First-principles data

| Formula | System | Functional | Remark | Log10 of the forward rate constant in s⁻¹ (200 °C) | Log10 of the forward rate constant in s⁻¹ (300 °C) | Log10 of the forward rate constant in s⁻¹ (400 °C) |
|---|---|---|---|---|---|---|
| SiHCl3* dissociation into SiCl3* and H* on the Si-terminated (112) surface of tetragonal MoSi2 with 6.5 preadsorbed Br atoms per nm² | cell cross-section 1.24 nm^2 | harmonic transition-state theory on optB88-vdW//rev-vdW-DF2 | the same calculation in rev-vdW-DF2 missed its lab check on clean surfaces' barriers; the surface itself rearranges; the layer rearranges into a lower form than its reference; the layer has a lower arrangement that the search missed; counts from the reactant's rearranged layer; the top may be too high, as its layer is in a higher form than the reactant's; may be too fast, as any rise to the separated fragments isn't counted | -5.1 | -2.1 | 0.0 |
| the reaction MoO2Cl2* → MoO2Cl* + Cl* on Mo(110) precovered with 7.1 CO per nm² | 1.12 nm² cell | harmonic transition-state theory on r2SCAN+rVV10//rev-vdW-DF2 | the same calculation in rev-vdW-DF2 missed its lab check on clean surfaces' barriers; it may split as it lands; may be too fast, as any rise to the separated fragments isn't counted | 11.4 | 11.7 | 11.8 |